We ran r2SCAN+U on BiCr8Mo7F48 (R-3) and found that its compression modulus is 31 GPa. We ran r2SCAN+rVV10 on the (2 1 0) facet of Sc2SbS (Pnma) and found that its surface energy per unit area is 1.15 J m-2. We ran r2SCAN on the (2 1 1) facet of HfPd3 (Pm-3m) and found that its surface energy per unit area is 2.03 J m-2. We ran r2SCAN on the (114) surface of NaCeMo2O8 (I-4) (remark: may be polar) and found that its surface energy per unit area is 0.64 J m-2. We ran r2SCAN on Sn13O10F6 (C2/c) and found that its mass density is 4.93 g/cm^3, its E_compound − E_competing phases is 76 meV atom⁻¹ and its cohesive energy is 4.26 eV atom⁻¹. We ran r2SCAN on the (100) surface of MgZnSi2P4 (I-4) and found that its H2 adsorption energy ΔE_ads in the molecular state from r2SCAN is -0.12 eV. We ran GW (G0W0 from r2SCAN) on GaP (gallium phosphide) (start: r²SCAN) and found that its calculated band gap is 2.38 eV. Experimentally, it has a band gap of 2.25 eV (p-type). We ran HSE06 on Zn2SnGeN4 (Pmn21) and found that its calculated minimum direct energy gap is 1.92 eV. We ran r2SCAN on the (0 0 1) facet of Hf14ZrMoO32 (P1) and found that its surface energy per unit area is 1.58 J m-2. We ran r2SCAN on YCu6Si2 (I4/mmm) and found that its average volume per atom is 13.8 Å^3/atom. We ran r2SCAN on the (0001) facet of 1H-CaAlSi (P-6m2) and found that its surface energy per unit area is 0.99 J m-2. We ran r2SCAN+rVV10 on Cd24ZnBe7Se32 (P-43m) and found that its mass density is 5.49 g/cm^3, its E_compound − E_competing phases is 34 meV atom⁻¹ and its cohesive energy is 3.03 eV atom⁻¹.